Simulation summary

RPBE//r2SCAN+rVV10 run on rearranged, fluorinated (-111) surface of monoclinic ZrO2 with fluorine on it, after adsorbing 0.8 molecules of HF per square nanometer, removal of one surface atom as ZrF4(g), 1.33 nm² cell (remark: not checked against measurements; a rebuilt layer, which a real surface needn't reach; an upper bound) finished: ΔE_removal at the most favorable site found, with any ligands drawn from the surface = 0.01 eV
r2SCAN+rVV10 run on rearranged form of bare β-Ga2O3(010), after adsorbing 2.9 HBr per nm², removal of one surface atom as H2O(g), 1.37 nm² cell (remark: not checked against measurements; an upper bound) finished: ΔE_removal at the most favorable site found, with any ligands drawn from the surface = 2.08 eV
HSE06//r2SCAN+rVV10 run on HBr/wz-ZnO(10-10) adsorption system (8.9 molecules nm⁻², initially bare surface), removal of one surface atom as H2O(g), 1.34 nm² cell (remark: not checked against measurements; a rebuilt layer, which a real surface needn't reach; an upper bound) finished: ΔE_removal at the most favorable site found, with any ligands drawn from the surface = 1.72 eV
r2SCAN+rVV10 run on adsorbate-free RuO2(110), removal of one surface atom as Ru(g), 1.18 nm² cell (remark: not checked against measurements; an upper bound) finished: ΔE_removal at the most favorable site found, with any ligands drawn from the surface = 8.70 eV
r2SCAN+rVV10 run on Si(111) covered by 1 ML H (one per top Si atom), removal of one surface atom as SiH(g), 1.15 nm² cell (remark: not checked against measurements; an upper bound) finished: ΔE_removal at the most favorable site found, with any ligands drawn from the surface = 6.97 eV
RPBE//r2SCAN+rVV10 run on α-quartz SiO2(0001) with 9.7 geminal silanols per nm², after adsorbing 0.7 HF per nm², removal of one surface atom as H2O(g), 1.44 nm² cell (remark: not checked against measurements; an upper bound) finished: ΔE_removal at the most favorable site found, with any ligands drawn from the surface = 0.34 eV
HSE06//r2SCAN+rVV10 run on rearranged form of amorphous InGaZnO4 with OH, after adsorbing 1.7 HCl per nm², removal of one surface atom as H2O(g), 1.16 nm² cell (remark: not checked against measurements; a rebuilt layer, which a real surface needn't reach; an upper bound; one patch of a glass that a learned potential made) finished: ΔE_removal at the most favorable site found, with any ligands drawn from the surface = 0.68 eV
r2SCAN+rVV10 run on OH/4H-SiC(0001) (one adsorbate on each top Si) after OH → F substitution at 12.2 nm⁻², removal of one surface atom as SiF4(g), 0.98 nm² cell (remark: not checked against measurements; a rebuilt layer, which a real surface needn't reach; an upper bound; on the hexagonally stacked one of this polytype's two terraces; the starting surface has a lower form) finished: ΔE_removal at the most favorable site found, with any ligands drawn from the surface = 9.41 eV
RPBE//r2SCAN+rVV10 run on AlN(10-10), with one OH on each top Al and one H on each top N, after adsorbing 1.1 HCl per nm², removal of one surface atom as NH3(g), 0.93 nm² cell (remark: not checked against measurements; an upper bound; the starting surface has a lower form) finished: ΔE_removal at the most favorable site found, with any ligands drawn from the surface = -0.83 eV
r2SCAN+rVV10 run on initially clean GaAs(110) with 2.2 adsorbed HF molecules per nm², removal of one surface atom as AsF3(g), 1.35 nm² cell (remark: not checked against measurements; an upper bound) finished: ΔE_removal at the most favorable site found, with any ligands drawn from the surface = 5.04 eV
RPBE//r2SCAN+rVV10 run on initially bare diamond(100), with symmetric dimers (2×1), after adsorbing 11.9 H per nm², removal of one surface atom as CH(g), 1.01 nm² cell (remark: not checked against measurements; an upper bound; r2SCAN+rVV10's magnetism here may be an artefact) finished: ΔE_removal at the most favorable site found, with any ligands drawn from the surface = 9.99 eV
RPBE//r2SCAN+rVV10 run on previously adsorbate-free (111) face of bixbyite-structure In2O3 carrying 13.5 hydrogen adatoms per square nanometer, removal of one surface atom as H2O(g), 1.78 nm² cell (remark: not checked against measurements; a rebuilt layer, which a real surface needn't reach; an upper bound; electrons probably enter the slab's conduction band, so it's sensitive to the cell and method) finished: ΔE_removal at the most favorable site found, with any ligands drawn from the surface = 0.60 eV